First-principles data

With HSE, we obtain for C replacing O paired with Ta replacing Hf in baddeleyite-type hafnia (charge -2, spin 1/2, on the O site with 4 Hf at a mean 2.20 Å, about C1 symmetry, nucleus: Hf with 7 O at 2.05 to 2.26 Å, 3.43 Å from the atom with the most spin) (remark: hardly checked against measurements for such a metal; the isotropic part lacks core polarization) a principal ¹⁷⁷Hf hyperfine value (smallest in size) of 13.5 MHz, a principal ¹⁷⁷Hf hyperfine value (middle in size) of 13.9 MHz and a principal ¹⁷⁷Hf hyperfine value (largest in size) of 14.5 MHz.